Calculated properties

| Formula | Space group | Method | Result |
|---|---|---|---|
| ZrTiSb | Pnma | r2SCAN | nearest-neighbour Ti–Sb distance 2.77 Å; nearest-neighbour Zr–Sb distance 2.93 Å |
| MgTa4Rh5 | P4/mmm | r2SCAN | nearest-neighbour Ta–Rh distance 2.69 Å; nearest-neighbour Mg–Rh distance 2.73 Å |
| CePd₅Al₂ | I4/mmm | r2SCAN | nearest-neighbour Pd–Al distance 2.56 Å; nearest-neighbour Ce–Pd distance 2.95 Å |
| Y₂HfTaN₄ | P2/m | r2SCAN | nearest-neighbour Ta–N distance 2.22 Å; nearest-neighbour Hf–N distance 2.25 Å; nearest-neighbour Y–N distance 2.40 Å |
| TlS₂IO₈ | C2/m | r2SCAN | nearest-neighbour S–O distance 1.44 Å; nearest-neighbour I–O distance 2.15 Å; nearest-neighbour Tl–O distance 2.84 Å |
| Sr₂Ru₂GeN | Immm | r2SCAN | nearest-neighbour Ru–N distance 1.87 Å; nearest-neighbour Ru–Ge distance 2.45 Å; nearest-neighbour Sr–N distance 2.72 Å |
| Ag2Zn6Al | C2/c | r2SCAN | first-neighbor distance r(Zn–Zn) 2.52 Å; nearest-neighbour Ag–Zn distance 2.64 Å; nearest-neighbour Zn–Al distance 2.67 Å |
| CsAcS₂ | R-3m | r2SCAN+rVV10 | nearest-neighbour Ac–S distance 3.01 Å; nearest-neighbour Cs–S distance 3.56 Å |
| Be2B24C | C222 | r2SCAN | nearest-neighbour B–C distance 1.63 Å; first-neighbor distance r(B–B) 1.67 Å; nearest-neighbour Be–B distance 1.91 Å; nearest-neighbour Be–C distance 1.92 Å |
| La₆In₂Al | P-62m | r2SCAN | nearest-neighbour La–Al distance 3.23 Å; nearest-neighbour La–In distance 3.27 Å |
| Cu11In9 | P2/m | r2SCAN | first-neighbor distance r(Cu–Cu) 2.48 Å; nearest-neighbour Cu–In distance 2.60 Å |
| (NH₄)₂SnP₄O₁₃ | P-1 | r2SCAN+rVV10 | nearest-neighbour N–H distance 1.02 Å; nearest-neighbour P–O distance 1.46 Å; nearest-neighbour Sn–O distance 2.02 Å |
| C₈H₃₂Mg₂N₂O₂₄ | P-1 | r2SCAN+rVV10 | nearest-neighbour H–O distance 0.97 Å; nearest-neighbour C–O distance 1.25 Å; nearest-neighbour N–C distance 1.33 Å; nearest-neighbour Mg–O distance 2.04 Å |
| C4H5O3F3 | C2 | r2SCAN+rVV10 | nearest-neighbour H–O distance 0.98 Å; nearest-neighbour C–H distance 1.09 Å; nearest-neighbour C–O distance 1.22 Å; nearest-neighbour C–F distance 1.34 Å |
| ordered Nb₃W₀.₅Mo₀.₅ | Amm2 | r2SCAN | nearest-neighbour Nb–Mo distance 2.78 Å; first-neighbor distance r(Nb–Nb) 2.78 Å; nearest-neighbour Nb–W distance 2.79 Å |
| La2PS | P4/mmm | r2SCAN+rVV10 | nearest-neighbour La–P distance 2.97 Å; nearest-neighbour La–S distance 2.97 Å |
| C₁₇H₁₂Cl₄N₂O₄ | P-1 | r2SCAN+rVV10 | nearest-neighbour H–O distance 1.02 Å; nearest-neighbour H–N distance 1.04 Å; nearest-neighbour C–H distance 1.08 Å; nearest-neighbour C–O distance 1.22 Å; first-neighbor distance r(C–C) 1.39 Å; nearest-neighbour C–Cl distance 1.73 Å |
| Li₂AgThCl₈ | P-1 | r2SCAN+rVV10 | nearest-neighbour Ag–Cl distance 2.48 Å; nearest-neighbour Li–Cl distance 2.49 Å; nearest-neighbour Th–Cl distance 2.66 Å |
| Rb2Al2O(BO3)2 | P21/c | r2SCAN | nearest-neighbour B–O distance 1.37 Å; nearest-neighbour Al–O distance 1.73 Å; nearest-neighbour Rb–O distance 2.80 Å |
| HfZrSbP | P6₃mc | r2SCAN | nearest-neighbour Hf–P distance 2.58 Å; nearest-neighbour Zr–P distance 2.61 Å; nearest-neighbour Hf–Sb distance 2.93 Å |
| LiPO₃ (lithium metaphosphate) | P2₁/c | r2SCAN | nearest-neighbour P–O distance 1.48 Å; nearest-neighbour Li–O distance 1.91 Å |
| TaSbO4 | P-1 | r2SCAN | nearest-neighbour Ta–O distance 1.86 Å; nearest-neighbour Sb–O distance 1.97 Å |
| Zr₂V₄Ge₃C₃ | C2/c | r2SCAN | nearest-neighbour V–C distance 2.03 Å; nearest-neighbour Zr–C distance 2.28 Å; nearest-neighbour V–Ge distance 2.66 Å |
| Ti₅WMn₆ | Cmmm | r2SCAN | nearest-neighbour W–Mn distance 2.56 Å; nearest-neighbour Ti–Mn distance 2.57 Å |